Compound  Case  Method  Remark  Equilibrium defect charge at E_F − E_V = 0, referenced to the 4H-SiC valence band [e]  Stable charge state for E_F at the 4H-SiC conduction band minimum [e]
near-interface carbon interstitial in SiO2/4H-SiC(11-20)  0.9 Å into the amorphous SiO2 from interface 1, bonded to 1 C + 1 O at charge +2, bonded to 1 O at charge -2  HSE06  one site in one model; shallow levels aren't counted; includes a wider rearrangement of the stack; the defect moves or rebonds away from this site  2  0.00